Relaxed structures from a DFT study of these cases:
- solid FeTi2(OiPr)9Cl; molecular crystal, an ordered model of a disordered crystal
- gaseous FeTi2(OiPr)9Cl; an ordered model of a disordered crystal

They can include metastable forms, forms that only their symmetry keeps from distorting, and reference structures, such as a clean host or a free molecule. Many lattices were held, and may come from another functional.

The crystal (FeTi2C27H63O9Cl, net moment 8 μB), relaxed in rev-vdW-DF2 with the lattice free:
{"group": "P-1", "cell": {"a": 9.719, "b": 10.058, "c": 21.536, "alpha": 82.64, "beta": 82.78, "gamma": 61.43}, "sites": [["C", "2i", 0.0093, 0.654, 0.6203], ["C", "2i", 0.0151, 0.5183, 0.2208], ["C", "2i", 0.0305, 0.3682, 0.4426], ["C", "2i", 0.0312, 0.3612, 0.2169], ["C", "2i", 0.0378, 0.7915, 0.6155], ["C", "2i", 0.0763, 0.7116, 0.3566], ["C", "2i", 0.0905, 0.5664, 0.1619], ["C", "2i", 0.0983, 0.2213, 0.6227], ["C", "2i", 0.1488, 0.6634, 0.9316], ["C", "2i", 0.1528, 0.0656, 0.9392], ["C", "2i", 0.1662, 0.0605, 0.6026], ["C", "2i", 0.2445, 0.0161, 0.1108], ["C", "2i", 0.2506, 0.3992, 0.9869], ["C", "2i", 0.2672, 0.4959, 0.9287], ["C", "2i", 0.3073, 0.8488, 0.1333], ["C", "2i", 0.308, 0.9277, 0.2913], ["C", "2i", 0.3095, 0.7552, 0.0824], ["C", "2i", 0.3105, 0.041, 0.9061], ["C", "2i", 0.3859, 0.6868, 0.4693], ["C", "2i", 0.3928, 0.5594, 0.7315], ["C", "2i", 0.4153, 0.8765, 0.8906], ["C", "2i", 0.4363, 0.973, 0.2696], ["C", "2i", 0.4447, 0.0752, 0.3138], ["C", "2i", 0.449, 0.59, 0.6644], ["C", "2i", 0.4506, 0.1938, 0.51], ["C", "2i", 0.4564, 0.3131, 0.5451], ["C", "2i", 0.4967, 0.449, 0.2221], ["Cl", "2i", 0.1027, 0.9744, 0.7782], ["Fe", "2i", 0.2022, 0.1361, 0.7654], ["H", "2i", 0.0149, 0.6435, 0.8263], ["H", "2i", 0.0282, 0.6781, 0.9375], ["H", "2i", 0.0307, 0.5736, 0.1205], ["H", "2i", 0.0329, 0.669, 0.7429], ["H", "2i", 0.0572, 0.4637, 0.4388], ["H", "2i", 0.0689, 0.6098, 0.5221], ["H", "2i", 0.0692, 0.1044, 0.3977], ["H", "2i", 0.0699, 0.8061, 0.6604], ["H", "2i", 0.0743, 0.5162, 0.262], ["H", "2i", 0.0809, 0.1848, 0.9502], ["H", "2i", 0.083, 0.6779, 0.1658], ["H", "2i", 0.0896, 0.0376, 0.9084], ["H", "2i", 0.0902, 0.3289, 0.3445], ["H", "2i", 0.0951, 0.7803, 0.3156], ["H", "2i", 0.1053, 0.059, 0.563], ["H", "2i", 0.1152, 0.2948, 0.5828], ["H", "2i", 0.1234, 0.5941, 0.3438], ["H", "2i", 0.1238, 0.0627, 0.0971], ["H", "2i", 0.1333, 0.4057, 0.9911], ["H", "2i", 0.1333, 0.7785, 0.5794], ["H", "2i", 0.1341, 0.2646, 0.4589], ["H", "2i", 0.1429, 0.7102, 0.3947], ["H", "2i", 0.152, 0.9863, 0.6423], ["H", "2i", 0.1564, 0.276, 0.217], ["H", "2i", 0.1603, 0.7296, 0.8882], ["H", "2i", 0.1676, 0.7097, 0.9716], ["H", "2i", 0.1691, 0.9928, 0.9833], ["H", "2i", 0.1896, 0.7984, 0.0681], ["H", "2i", 0.1913, 0.0263, 0.2855], ["H", "2i", 0.2155, 0.4822, 0.1553], ["H", "2i", 0.2306, 0.8392, 0.1744], ["H", "2i", 0.2418, 0.0819, 0.1484], ["H", "2i", 0.2651, 0.4395, 0.0297], ["H", "2i", 0.2735, 0.6521, 0.7429], ["H", "2i", 0.2898, 0.7997, 0.4554], ["H", "2i", 0.2922, 0.0149, 0.5881], ["H", "2i", 0.3167, 0.8838, 0.3409], ["H", "2i", 0.3188, 0.0302, 0.07], ["H", "2i", 0.319, 0.8384, 0.2634], ["H", "2i", 0.3333, 0.1822, 0.3157], ["H", "2i", 0.3385, 0.1911, 0.5215], ["H", "2i", 0.3395, 0.2794, 0.9839], ["H", "2i", 0.3532, 0.6352, 0.0996], ["H", "2i", 0.3575, 0.8442, 0.8589], ["H", "2i", 0.3602, 0.4267, 0.5309], ["H", "2i", 0.367, 0.6612, 0.5199], ["H", "2i", 0.3724, 0.073, 0.9364], ["H", "2i", 0.3737, 0.5897, 0.6304], ["H", "2i", 0.3779, 0.5436, 0.2316], ["H", "2i", 0.3809, 0.6017, 0.4436], ["H", "2i", 0.3852, 0.7629, 0.0409], ["H", "2i", 0.3874, 0.484, 0.9245], ["H", "2i", 0.4133, 0.0338, 0.2223], ["H", "2i", 0.4293, 0.4979, 0.3463], ["H", "2i", 0.4375, 0.7994, 0.9337], ["H", "2i", 0.4459, 0.7019, 0.6589], ["H", "2i", 0.4531, 0.9195, 0.4771], ["H", "2i", 0.4593, 0.8969, 0.7027], ["H", "2i", 0.4612, 0.5336, 0.8266], ["H", "2i", 0.4639, 0.2186, 0.4588], ["H", "2i", 0.4658, 0.0183, 0.3615], ["H", "2i", 0.4706, 0.139, 0.1323], ["H", "2i", 0.4893, 0.3421, 0.2266], ["O", "2i", 0.1435, 0.522, 0.6416], ["O", "2i", 0.1472, 0.3695, 0.7687], ["O", "2i", 0.1841, 0.2196, 0.6726], ["O", "2i", 0.248, 0.4414, 0.8743], ["O", "2i", 0.2814, 0.141, 0.8497], ["O", "2i", 0.3861, 0.4179, 0.7368], ["O", "2i", 0.4118, 0.1593, 0.7384], ["O", "2i", 0.432, 0.2844, 0.6107], ["O", "2i", 0.4606, 0.7905, 0.1535], ["Ti", "2i", 0.2884, 0.3456, 0.6778], ["Ti", "2i", 0.3472, 0.2978, 0.8179]]}

A free molecule (27 C, 1 Cl, 1 Fe, 63 H, 9 O and 2 Ti atoms, net moment 4 μB), relaxed in rev-vdW-DF2:
103
pbc="F F F"
H 3.731 -2.574 -2.54
H 4.987 -1.545 -1.788
H 4.885 -1.682 -3.567
H 3.409 1.726 -2.914
H 4.676 0.849 -3.812
H 4.806 1.037 -2.038
H 1.705 -4.561 0.656
H 2.309 -4.168 2.29
H 3.349 -5.059 1.144
H 4.744 -1.517 1.125
H 4.051 -2.296 2.576
H 5.156 -3.212 1.511
H -3.126 -3.342 0.692
H -4.511 -2.613 -0.169
H -4.737 -3.312 1.459
H -4.76 0.429 2.064
H -5.738 -1.055 2.206
H -5.433 -0.34 0.597
H -3.061 -0.16 -3.883
H -3.204 1.615 -4.028
H -4.669 0.594 -4.068
H -4.711 2.125 -0.598
H -5.614 2.025 -2.135
H -4.104 2.979 -2.044
H 3.955 0.366 2.979
H 3.484 2.081 3.16
H 5.152 1.657 2.675
H 3.535 2.833 -0.549
H 4.903 3.127 0.558
H 3.24 3.552 1.063
H -2.64 4.2 0.238
H -3.49 4.59 1.76
H -1.703 4.512 1.73
H -2.751 1.262 3.41
H -3.544 2.842 3.656
H -1.758 2.733 3.636
H 1.484 -3.104 -1.49
H 0.783 -2.51 -3.023
H 0.33 -4.121 -2.393
H -2.687 -1.97 -1.691
H -2.145 -3.482 -2.468
H -1.654 -1.902 -3.148
H -0.867 -2.696 3.467
H -1.263 -2.457 1.742
H 0.421 -2.775 2.228
H 1.009 0.589 3.814
H 1.799 -0.938 3.317
H 0.609 -0.935 4.655
H 0.75 0.491 -3.115
H -0.793 1.373 -3.212
H 0.692 2.101 -3.894
H 0.08 3.965 -0.626
H -1.243 3.323 -1.647
H 0.143 4.171 -2.399
H 2.641 -0.571 -3.522
H 3.482 -3.083 -0.341
H -3.298 -1.551 2.454
H -4.298 -0.074 -1.693
H 4.276 0.707 0.523
H -3.6 2.144 1.247
H -0.781 -3.048 -0.427
H -1.193 -0.292 3.051
H 1.67 2.35 -1.654
Cl 0.908 3.653 2.75
O 2.58 -0.383 -1.49
O 2.141 -1.949 0.723
O -2.768 -0.705 0.668
O -2.503 0.904 -1.516
O 2.297 1.009 0.999
O -1.568 1.901 1.075
O -0.262 -1.113 -0.972
C 4.294 -1.635 -2.639
C 4.104 0.875 -2.872
C 2.594 -4.262 1.231
C 4.35 -2.462 1.529
C -4.043 -2.747 0.819
C -4.991 -0.533 1.588
C -3.675 0.711 -3.61
C -4.607 2.064 -1.691
C 4.092 1.378 2.571
C 3.845 2.82 0.506
C -2.624 4.062 1.329
C -2.683 2.338 3.187
C 0.576 -3.086 -2.106
C -1.849 -2.451 -2.213
C -0.508 -2.268 2.517
C 0.858 -0.493 3.676
C 0.29 1.487 -3.072
C -0.156 3.486 -1.589
C 3.347 -0.436 -2.677
C 3.156 -2.942 0.709
C -3.734 -1.389 1.446
C -3.797 0.834 -2.094
C 3.67 1.43 1.106
C -2.68 2.58 1.682
C -0.592 -2.459 -1.35
C -0.264 -0.772 2.683
C 0.583 2.162 -1.736
O 0.02 -0.145 1.412
O 0.263 1.286 -0.628
Fe 0.483 1.958 1.413
Ti 1.486 -0.436 -0.054
Ti -1.5 0.326 -0.11

A free molecule (27 C, 1 Cl, 1 Fe, 63 H, 9 O and 2 Ti atoms, net moment 4 μB), relaxed in rev-vdW-DF2:
103
pbc="F F F"
H -2.308 3.334 -2.323
H -1.185 4.68 -1.98
H -2.95 4.922 -1.826
H -1.81 4.691 1.761
H -2.61 5.74 0.562
H -0.848 5.456 0.462
H 3.176 3.266 -1.828
H 4.193 3.245 -0.36
H 3.709 4.802 -1.09
H 1.478 4.458 1.971
H 3.162 3.869 1.905
H 2.748 5.474 1.234
H 3.222 -1.769 -2.813
H 2.282 -3.091 -3.56
H 3.918 -3.409 -2.918
H 1.621 -4.934 -0.324
H 2.899 -5.305 -1.511
H 1.248 -4.914 -2.073
H -2.293 -1.733 -3.998
H -3.629 -2.501 -3.095
H -2.778 -3.408 -4.379
H -1.418 -4.877 -1.155
H -2.326 -5.271 -2.641
H -3.1 -4.309 -1.347
H 0.248 1.403 4.962
H 0.169 3.18 5.158
H 1.448 2.45 4.148
H -2.633 2.467 2.713
H -2.265 3.182 4.307
H -2.209 1.407 4.091
H -2.562 -3.968 1.507
H -1.72 -5.25 2.422
H -1.882 -3.611 3.123
H 1.735 -3.763 1.954
H 0.847 -5.124 2.695
H 0.705 -3.481 3.39
H -0.428 2.242 -3.364
H 1.259 2.366 -3.936
H 0.844 2.839 -2.266
H 0.626 -1.331 -3.406
H 1.092 -0.113 -4.624
H -0.577 -0.142 -3.984
H 4.435 -0.596 0.362
H 3.112 -0.623 -0.837
H 3.479 0.883 0.042
H 2.139 -0.27 3.366
H 2.789 1.138 2.474
H 3.849 -0.255 2.85
H -2.569 1.261 -1.474
H -3.117 -0.422 -1.666
H -4.256 0.822 -1.067
H -3.274 -1.197 2.014
H -3.396 -1.905 0.374
H -4.655 -0.775 0.962
H -3.025 3.313 0.076
H 1.323 4.365 -0.513
H 3.141 -2.982 -0.605
H -0.683 -3.406 -3.026
H -0.335 3.424 2.722
H -0.278 -4.323 0.602
H 1.959 0.565 -2.386
H 2.476 -1.708 1.359
H -2.982 1.069 1.02
Cl -0.876 -1.216 4.437
O -1.042 2.821 -0.026
O 1.661 2.466 0.195
O 1.252 -2.397 -1.135
O -1.441 -2.22 -1.534
O -0.18 1.419 2.301
O -0.441 -2.369 1.212
O 0.124 0.406 -1.428
C -2.131 4.203 -1.674
C -1.817 4.989 0.704
C 3.375 3.775 -0.874
C 2.393 4.439 1.361
C 2.989 -2.842 -2.753
C 2.014 -4.678 -1.317
C -2.648 -2.679 -3.564
C -2.153 -4.495 -1.878
C 0.394 2.367 4.45
C -1.997 2.373 3.607
C -1.724 -4.173 2.189
C 0.795 -4.05 2.451
C 0.626 2.122 -3.068
C 0.483 -0.289 -3.722
C 3.429 -0.21 0.13
C 2.827 0.041 2.564
C -3.208 0.479 -1.044
C -3.576 -1 0.974
C -2.062 3.788 -0.207
C 2.126 3.794 0.004
C 2.391 -3.2 -1.394
C -1.658 -3.207 -2.53
C -0.521 2.46 3.234
C -0.402 -3.766 1.55
C 0.88 0.687 -2.62
C 2.456 -0.607 1.236
C -2.799 0.174 0.393
O 1.094 -0.281 0.875
O -1.375 -0.078 0.486
Fe -0.456 -0.639 2.355
Ti 0.124 1.494 0.353
Ti -0.153 -1.446 -0.505
